- monoclinic Gd2MgBe2Si2O10 [P2_1/c]: r2SCAN+U ΔSCF, scaled to measurement estimated lowest 4f→5d absorption energy of Ce³⁺ 3.34 eV
- tetragonal intermetallic Ru4ZnAl2Sn [P4/mmm], (113)-oriented surface: r2SCAN+rVV10 surface energy σ 2.44 J/m^2
- rhombohedral Y26Ni5Co9Si13I25 [R3]: r²SCAN E_f -1.14 eV per atom
- tetragonal CdZn2BeTe4 (cadmium zinc beryllium telluride) [I-42m]: r2SCAN+rVV10 shear modulus G 25 GPa, modulus of elasticity in tension 64 GPa
- RbTh2(AsO4)3 [C2/c]: DD-RSH-CAM with spin-orbit coupling theoretical VBM–CBM gap 8.22 eV
- Cd5SeS4 [R3m]: r2SCAN+rVV10 crystallographic density Dx 4.98 g/cm^3, energy relative to competing phases 7 meV atom⁻¹, cohesion energy 2.93 eV per atom
- monoclinic Li4Sr4Sb3As [Pm]: r²SCAN E_f -1.14 eV per atom
- cubic TeO2 [Ia-3]: HSE06 magnetization M 0.00 μ_B/atom
- Ba3In2Sn2Br2 [P63/mmc]: r2SCAN+rVV10 bulk modulus B0 33 GPa
- monoclinic Bi16MoSb15Te48 [Cm]: r2SCAN+rVV10 V/N 33.8 Å³ per atom
- monoclinic Ra3SnSi3Se [Cm]: r2SCAN+rVV10 V/N 33.9 Å³ per atom
- monoclinic NaS2 (sodium sulfide) [P2/c]: r2SCAN+rVV10 E_f -0.58 eV per atom [experiment: NaS2 (I-42d): formation enthalpy -0.711 eV/atom (298 K)]
- tetragonal CsKAl6O4N4 [I-42d]: r2SCAN+rVV10 E_f -2.12 eV per atom
- hexagonal K2CaAu3As3 (potassium calcium gold arsenide) [P6_3/mmc]: r²SCAN (remark: the magnetic order is undecided) magnetization M 0.04 μ_B/atom
- triclinic H8Si9C4O15F6 [P1]: r²SCAN theoretical VBM–CBM gap 4.67 eV
- triclinic TeClF5 [P1], (012)-oriented surface: r2SCAN+rVV10 surface energy σ 0.11 J/m^2